compound	symmetry	case	method	remark	result
SiCl3 adsorbed on Ni-terminated δ-Ni2Si(100) (axes b < a < c) precovered with 3.8 SiCl per nm²	-	1.05 nm² cell	r2SCAN+rVV10//rev-vdW-DF2	the same calculation in rev-vdW-DF2 missed its lab check on clean surfaces	reaction energy to form it from the gases HCl, SiH$_4$ and H$_2$ -4.34 eV; adsorption energy difference from the bare surface (positive if weaker) -0.11 eV
O$_2$(ad) → 2 O(ad) on the hfac-precovered Ru(0001) surface, 1.3 hfac per nm²	-	1.59 nm² cell, hfac: hexafluoroacetylacetonate	rev-vdW-DF2	this method missed its lab check on clean surfaces' barriers; any barrier to entering the layer is left out; no saddle was found on the path	apparent activation energy along the proposed path, relative to the reactant in the gas phase -2.22 eV
a-In-Ga-Zn-O (In:Ga:Zn = 4:1:1) containing an H_i defect	-	mean over 3 sites with 2 In + 1 Ga around the hydroxyl's O	HSE06	a learned potential made the glass; not checked against measurements	minimum activation energy for a single proton jump to another O, charge state +1 0.74 eV
gaseous Ir(NH2)2	-	name: diamidoiridium	binary-encounter-Bethe (BEB) theory on G0W0 levels//ωB97X-D3(BJ)	not checked against measurements	Maxwellian electron-impact ionization rate coefficient at T$_e$ = 2 eV 9e-16 m³/s; Maxwellian electron-impact ionization rate coefficient at T$_e$ = 3 eV 5.4e-15 m³/s; Maxwellian electron-impact ionization rate coefficient at T$_e$ = 5 eV 2.7e-14 m³/s; Maxwellian electron-impact ionization rate coefficient at T$_e$ = 10 eV 1.1e-13 m³/s
α-cristobalite SiO2(101) with 4.9 single silanols per nm²	-	C atom (in a molecule with no bond to the surface; bonded to 2 H, C and As; one of 3 alike) of intact adsorbed AsEt3, coverage 0.61 per nm²	r2SCAN on r2SCAN+rVV10 geometries	-	ground-state Bader charge of C -0.25 e; Bader charge on core-ionised C, counting the hole's positive charge -1.14 e; ΔN$_{Bader}$ of the adsorbate (core-hole state minus ground state, overestimates charge transfer) 0.07; spread of the C 1s initial-state shifts across like atoms (highest minus lowest) 0.18 eV
amorphous InGaZnO$_4$ generated with a cooling rate of 3 K/ps	-	Ga atom (neighbours O at 1.80, 1.84 and 1.91 Å; H at 1.59 Å; nearest metal Ga at 3.02 Å; 1.59 Å from the defect) at an O vacancy with one H 3.4 Å away (charge -1; as H on metal; the missing O was bonded to 2 Ga and 2 Zn; the metals nearest to the vacant site are Zn at 1.3 Å, Zn at 1.6 Å, Ga at 2.3 Å, In at 2.8 Å and Ga at 3.2 Å)	r2SCAN	not checked against measurements; a learned potential made the glass; it may ionize in a larger cell; metals trap two of the electrons, and in HSE06 such forms are almost never as stable as charge +1; without the cell's charged background, about 0.2 eV higher per unit of positive charge; with the core hole its sign may differ	Ga 1s binding energy shift in the initial-state approximation, relative to the Ga mean in the pristine film -0.09 eV; ΔE$_B$(Ga 1s, initial state) with respect to the same site in the defect-free cell -0.12 eV
bare β-Ga$_2$O$_3$(010)	-	ordered monolayer of the carboxylic acid C9H18O2 (R-COOH → RCOO* + H*, R = octyl, H* on a surface anion), 2.91 molecules per nm², 2 per cell	optB88-vdW on rev-vdW-DF2 geometries	not checked against measurements; the uncoated surface has a lower, rebuilt form	monolayer formation energy per molecule from the uncoated substrate and the vapor (negative values favorable) -3.45 eV
tantalum nitride	P$\bar{6}$2m, hexagonal	Os diffusion via vacancies, on Ta's site, paired with a vacancy of Ta	PBEsol on r2SCAN geometries	not checked against measurements; activation energies built on it missed their lab check	activation energy for migration in the [001] direction 3.75 eV; E$_m$ (3D), upper bound 5.14 eV; maximum saddle-point energy of the dopant-moving jumps, with the lowest dopant–vacancy pair as zero 1.96 eV
gas-phase reaction Zn(OAc)2 → Zn(OAc) + OAc	-	-	CCSD(T)//PBE0-D3(BJ)	not checked against measurements; the program warned about an electronic state	ΔH$_{diss}$(298 K) of the bond 455.5 kJ mol⁻¹
4H-silicon carbide	P6$_3$mc, hexagonal	Si-site Mg adjacent to Si-site Mg (Mg$_\text{Si}$–Mg$_\text{Si}$), 4H polytype, charge -1, spin 3/2, on the hexagonal site of Si and the quasi-cubic site of Si, about C1 symmetry	HSE06	-	integrated spin density summed over all C sites 2.74 electrons; integrated spin density summed over all Mg sites 0.17 electrons; integrated spin density summed over all Si sites 0.09 electrons
hexagonal lanthanum oxide	-	O-site N adjacent to a La monovacancy (N$_\text{O}$–V$_\text{La}$), charge -3, spin 1/2, on the O site with 6 La at a mean 2.73 Å, about C1 symmetry, nucleus: La with 6 O at 2.38 to 2.75 Å and 1 N at 2.74 Å, 2.74 Å from the atom with the most spin, mean of 2 alike	HSE06	the isotropic part lacks core polarization	principal ¹³⁹La hyperfine coupling of smallest magnitude -11.9 MHz; principal ¹³⁹La hyperfine coupling of second-largest magnitude -15.3 MHz; lanthanum-139 principal hyperfine constant A$_{zz}$ (largest in magnitude) -18.3 MHz
carbon on the oxygen site with added hydrogen near the interface of a-HfO$_2$ on a-InGaZn$_4$O$_7$	-	0.2 Å into the amorphous HfO2 from interface 1	HSE06	one site in one model; includes a wider rearrangement of the stack; an unsure charge correction; its depth differs with its charge; the passivant doesn't stay bonded at the defect; not checked against measurements	H dissociation energy to interstitial H 5.8 Å into a-InGaZn$_4$O$_7$, E$_F$ at the VBM of a-InGaZn$_4$O$_7$ -0.19 eV; binding energy of H relative to interstitial H at 5.8 Å into the amorphous InGaZn$_4$O$_7$, positive for bound, E$_F$ at the a-InGaZn$_4$O$_7$ midgap -0.19 eV
a-InGaO (In:Ga = 2:1)	-	O atom (neighbours Ga at 1.80 Å (which has 4 O), Ga at 1.85 Å (4 O), In at 2.24 Å (6 O); 1.92 Å from the defect) at an O vacancy (charge +2; the missing O was bonded to 3 Ga; nearest metals Ga at 2.2 Å, Ga at 2.5 Å, Ga at 2.6 Å, Ga at 2.8 Å and Ga at 3.1 Å)	LAK on r2SCAN geometries	such values missed their lab check; a learned potential made the glass; the structure isn't a minimum in HSE06	oxygen-17 quadrupolar coupling C_Q -5.90 MHz; quadrupolar asymmetry parameter η$_Q$ 0.84
monoclinic zirconia	P2$_1$/c, monoclinic	Zr-site Hf adjacent to Zr-site Ta (Hf$_\text{Zr}$–Ta$_\text{Zr}$), charge 0, spin 1/2, about C1 symmetry	DD-PBE0 on HSE06 geometries	-	integrated spin density summed over all Hf sites 0.00 electrons; integrated spin density summed over all O sites 0.24 electrons; integrated spin density summed over all Ta sites 0.64 electrons; integrated spin density summed over all Zr sites 0.11 electrons
amorphous HfO$_2$ with a surface OH density of 6.7 nm⁻²	-	band of the O-H stretch of OH bonded to two Hf (the lower in wavenumber of 2 such; one mode per cell) at the reacting site before the step O-H* + O-HfCl3* → (O)2HfCl2* + HCl (earlier: HfCl4 binds at O-H and loses Cl as HCl), 1.2 nm² cell	rev-vdW-DF2	not checked against measurements; one small patch, and a learned potential made the glass	absolute IR intensity A per cell (E-field perpendicular to the surface) 3.2 km/mol
a-InGaO (In:Ga = 1:5)	-	O atom (bonded to 1 In and 3 Ga; to 3 Ga without the defect; 2.57 Å from the defect) at interstitial H (charge -1; as H on metal; nearest metals Ga at 1.7 Å, Ga at 1.8 Å, Ga at 2.7 Å, Ga at 3.2 Å and Ga at 3.2 Å)	r2SCAN	such values missed their lab check; a learned potential made the glass; usually not the lowest form at this charge	oxygen-17 quadrupolar coupling C_Q 1.91 MHz; quadrupolar asymmetry parameter η$_Q$ 0.76
the reaction Ir(CH2CHCH2)* + H* → Ir* + CH3CHCH2* on Ir(100)	-	-	RPBE//rev-vdW-DF2	this method puts whole depositions too far uphill	reaction energy E$_{rxn}$, non-interacting separate adsorbates 0.41 eV
P-4m2 InAlP$_2$ with 3.4×10²⁰ Ge atoms/cm³ occupying 3.12% of the Al positions	-	ordered alloy, periodic array of neutral dopants, at the undoped r2SCAN lattice, no spin-orbit coupling	r2SCAN	not checked against measurements	Ge character of the CBM 1.4 %; CBM spin splitting (minority − majority) 0.007 eV
interstitial C near the interface of amorphous Al2O3 on amorphous InGaZn4O7	-	1.8 Å into the amorphous InGaZn4O7 from interface 1, bonded to 3 O at charge +4, bonded to 1 O + 2 Zn at charge 0	HSE06	one site in one model; one charge is only metastable; the glass itself may hold the carrier; not converged with the cell's size; its depth differs with its charge; this method missed its lab check; includes rebonding	vertical charge transition level above the VBM of amorphous InGaZn$_4$O$_7$ (charge +3 → +4) 0.65 eV; Franck-Condon shift in the final state of the +3 → +4 charge transition 2.59 eV; mass-weighted distortion ΔQ (+4/+3) 4.6 amu^½ Å
(110)-oriented silicon in which every top surface atom carries one H atom	-	etch step F2(g) → F (on a further H) + F (on a further Si), with the surface's Si-H parted, which frees HF (the first reaction of F2 near the Si-H end group's bond of (*Si)(*SiH)2SiH), 1.25 nm² cell	r2SCAN+rVV10	-	Δμ$_⊥$ per cell (initial surface → adsorbed products, outward positive) -0.32 e Å
Cd-doped Ge (Fd-3m, 3.12 at.% substitutional Cd, 1.4×10²¹ cm⁻³)	-	periodic array of neutral dopants, at the undoped r2SCAN lattice	r2SCAN	not checked against measurements	theoretical ΔE$_g$ from dopant-induced strain only -0.043 eV
Si$_2$N$_2$O in non-crystalline form	-	reaction Si-O + CH3OH → Si-OCH3 + H-O of one molecule with one Si-O bond, at the bond with the lowest transition state found	PBE0-D3(BJ) on r2SCAN+rVV10 geometries	barely checked against measurements; a learned potential made the glass; probably about 0.2 eV too low, to judge by coupled cluster on molecules; the attacked bond doesn't fully break	E$_{act}$ with respect to the molecule's most favorable state next to the bond 0.57 eV
gallium nitride	-	Ga-site Li adjacent to Ga-site Zn (Li$_\text{Ga}$–Zn$_\text{Ga}$), charge -1, spin 1, about Cs symmetry, nucleus: Ga with 4 N at 1.90 to 1.95 Å, 1.95 Å from the atom with the most spin, mean of 2 alike	r2SCAN on HSE06 geometries	the isotropic part lacks core polarization; in a test radical the isotropic part was over 25% off the all-electron value	isotropic hyperfine parameter a(⁶⁹Ga) -50.6 MHz; ⁶⁹Ga anisotropic hyperfine parameter b (A∥ = a + 2b) 0.85 MHz
tantalum carbide	Fm$\bar{3}$m, cubic	in tension along [110], other stresses relaxed	PBEsol	past the first instability in r2SCAN	true stress at 25% tensile strain 59.1 GPa; true stress at 27.5% tensile strain 60.9 GPa; true stress at 30% tensile strain 63.1 GPa; true stress at 32.5% tensile strain 64.7 GPa; true stress at 35% tensile strain 65.5 GPa; true stress at 37.5% tensile strain 65.7 GPa
Mo(110) with one threefold-site O atom per two top-layer Mo atoms (2×1 periodicity)	-	O atom (in C12H27HfO3; bonded to C and Hf; one of 3 alike) of reacted Hf(OtBu)4 (split into C12H27HfO3 (on O) and C4H9O (on Mo)), coverage 0.55 per nm²	RPBE ΔSCF on r2SCAN+rVV10 geometries	its lab check passed, but had no case like this; other products may be lower	E$_B$(O 1s) (E$_F$ = 0, calibrated to one experimental line) 530.85 eV
a-In-W-Zn-O (In:W:Zn = 3:1:2) containing an H_i defect	-	155-atom sample no. 5, Fermi level at the conduction band minimum, against ½H2	HSE06	a learned potential made the glass; the activation energy is too high, to judge by measurements on In-Ga-Zn oxides	combined formation (lowest) and long-range migration energy, E$_f$ + E$_b$, in the +1 charge state 0.68 eV
exchange reaction InH$_2$(CH$_3$)(g) + AlH$_3$(g) → InH$_3$(g) + AlH$_2$(CH$_3$)(g)	-	-	PW6B95-D3(BJ)//ωB97X-D3(BJ)	not checked against measurements	298 K reaction enthalpy -24.1 kJ mol⁻¹
short-circuited Mo(110)/wurtzite Al$_{0.67}$Sc$_{0.33}$N(0001)/Mo(110) capacitor	-	8 cation planes thick, ordered alloy with zigzag chains of the rarer cation, bcc Mo strained to fit the film, abrupt single-domain model, polarized from bottom to top, with one N vacancy in the layer of cation plane 2 from the bottom, one per 83 Å², neutral cell	PBEsol on r2SCAN+rVV10 geometries	not checked against measurements	energy of vacancy formation (uncorrected, N$_2$ reservoir at 0 K) 3.95 eV
reaction Al(CH3)2(Cp)* → Al(CH3)2* + (Cp)* on Al-terminated NiAl(100)	-	-	harmonic transition-state theory on optB88-vdW//rev-vdW-DF2	the same calculation in rev-vdW-DF2 missed its lab check on barriers; no saddle was found on the path	log10 of the backward rate constant in site⁻¹ s⁻¹ at 300 °C and unit coverages 7.4; log10 of the reactive sticking probability at 300 °C 0.0
TiF$_4$ adsorbed on the N(CH$_3$)$_2$-precovered, Si-terminated C54-TiSi$_2$(111) surface (3.7 N(CH$_3$)$_2$/nm²)	-	1.36 nm² cell	r2SCAN+rVV10//rev-vdW-DF2	the same calculation in rev-vdW-DF2 missed its lab check on clean surfaces	E$_{ad}$ (negative = bound) -0.40 eV; adsorption energy difference from the bare surface (positive if weaker) -0.12 eV
Ti$_2$CN	I4$_1$/amd, tetragonal	Ti-site Ta (Ta$_\text{Ti}$), an ordered alloy	r2SCAN	not checked against measurements	defect formation energy of dissolved Ta, chemical potentials fixed by bulk Ta and bulk Ti 0.92 eV
hydroxylated anatase TiO$_2$(001) with 4.7 terminal OH/nm²	-	reaction O-H* + ZrCl4 → O-ZrCl3* + HCl (first ligand exchange), 1.28 nm² cell	r2SCAN+rVV10	-	ΔZPE‡ (transition state minus adsorbed state) -0.11 eV; zero-point correction to E$_{TS}$, with the separated reactants as the zero of energy -0.07 eV; change in the pre-reaction adsorption energy on including ZPE 0.04 eV; zero-point energy correction to the reaction energy from the separated reactants to the separated products -0.11 eV